[r2SCAN+rVV10] mono-H-terminated Si(100)-(2×1) (one H bonded to each dimer atom), etch step (*Si)Si(OH)3 + HF(g) → *SiH + SiF(OH)3(g) (HF breaking the last Si-Si back bond; once the site has reacted with 2 H2O), simulation cell with a 1.18 nm² cross-section parallel to the surface: new silicon–hydrogen bond length in the product = 1.48 angstrom